Simulation summary

DFT (PBEsol) predicts that rhombohedral Y₂PtPd₃ in R3̄m, #166 has an elastic tensor component C33 of 254.8 GPa, an elastic tensor component C44 of 54.14 GPa, a Poisson's ratio (Hill) of 0.328, a longitudinal sound velocity vl (polycrystalline) of 4.639 km s⁻¹, a transverse acoustic velocity vT in polycrystalline form of 2.349 km s⁻¹ and an elastic Debye temperature θD of 298.3 K.
BEEF-vdW gives tetragonal Hf₂Zr₂O in P4/mmm, #123 an elastic tensor component C33 of 202.4 GPa, an elastic tensor component C44 of 87.71 GPa, a Poisson's ratio (Hill) of 0.272, a longitudinal sound velocity vl (polycrystalline) of 4.818 km s⁻¹, a transverse acoustic velocity vT in polycrystalline form of 2.697 km s⁻¹ and an elastic Debye temperature θD of 336.7 K.